We ran PET-OMat-S (machine-learned potential) on trigonal PtNiGe [P3m1, No. 156] and found that its bulk modulus is 144 GPa. When rhombohedral Fe2Co4AgSi [R-3m, No. 166] is calculated with PET-OMat-S (machine-learned potential), the volume is 11.8 Å³ per atom. When 2H-SiC [P63mc, No. 186] (starting from the wurtzite structure) is calculated with WC, the computed smallest direct gap is 3.832 eV. When SiC (3C, F-43m) is measured, the smallest direct gap is 6.0 eV (298 K). When In3AlAs4 [R3m] is calculated with MACE-MPA-0 (machine-learned potential), the formation energy is -0.28 eV per atom. When tetragonal ordered PbZr0.5Hf0.5O3 [P4mm, No. 99] is calculated with mBJ, the electron effective mass is 0.37 electron masses. We ran GGA-PBEsol on Pd2Ni2SiGe3 [Pm] (+2% biaxial strain in the (001) plane) and found that its density of states within about 0.2 eV of the Fermi level is 0.285 states/eV per atom, its energy relative to the unstrained cell is 6.907 meV/atom and its mean in-plane stress, positive in tension is 3.843 GPa. We ran PBE+D3(BJ) on trigonal ordered SnSSe0.5Te0.5 [P3m1, No. 156] (+3.38% shear, axes [11-20] and [1-100]) and found that its mean distance to the nearest neighbour is 2.677 Å, its shortest distance from Te to its first shell of neighbours is 2.918 Å and its longest distance from Te to its first shell of neighbours is 2.928 Å. When trigonal Cu2InScO4 [P-3m1, No. 164] is calculated with HSE06, the computed smallest direct gap is 2.710 eV. When tetragonal ordered Sn0.5Ge0.5Se0.5Te0.5 [P4mm, No. 99] ([100] axis strained by +3%, remaining dimensions unchanged) is calculated with GGA-PBEsol, the energy relative to the unstrained cell is 6.203 meV/atom and the uniaxial stress, positive in tension is 2.270 GPa. We ran GGA-PBE on zincblende AlP [F-43m, No. 216] and found that its volume is 20.9 Å³ per atom. When alpha-Ge3N4 is calculated with GGA-PBEsol (remark: doubtful), the hole mass (harmonic mean over directions) is 1.355 m_e. We ran r²SCAN on tetragonal CaMgHf2P4 [P4/mmm, No. 123] (remark: doubtful) and found that its density of states within about 0.2 eV of the Fermi level is 0.194 states/eV per atom.